First-principles data

compound; space group; case; method; remark; result
orthorhombic zinc metasilicate; Pnma; -; MACE-MPA-0 (machine-learned potential); -; lowest ω_opt(Γ) (< 0 if imaginary) 125.2 cm⁻¹
orthorhombic Fe-Pt-Ni compound Fe3Pt2Ni7; Pmmm; -; MACE-MPA-0 (machine-learned potential); without LO-TO splitting; highest phonon wavenumber at q = 0 (without LO–TO splitting) 261 cm⁻¹
Ta2Al3C4; P63/mmc; -; revPBE; doubtful: it includes the strain energy of another functional's geometry; enthalpy of formation -0.30 eV/atom
monoclinic NbMo3S6Se2; Pm; -; GFN1-xTB (tight binding); -; volume per atom 17.7 Å^3/atom
rhombohedral InGa4P2Sb3; R3m; ε_biax = +1.5% in the (0001) plane, all other strains zero; PBE+D3(BJ); -; D(E) averaged from about 0.2 eV below to about 0.2 eV above EF 0.034 states/eV per atom
Nb2AlC MAX phase; -; -; DFT (PBEsol); -; volume per atom 14.3 Å^3/atom
delta′-NbN; P63/mmc; -0.5% biaxial strain in the (0001) plane; DFT (PBE); without LO-TO splitting; highest phonon wavenumber at q = 0 (without LO–TO splitting) 638 cm⁻¹
monoclinic cadmium zinc tungsten oxide CdZnW2O8; P2; uniaxially strained by -1.2% along [100]; PET-MAD-S 1.6 (machine-learned potential); -; "strain energy 0.701 meV per atom; σ (uniaxial, tension positive) -1.560 GPa"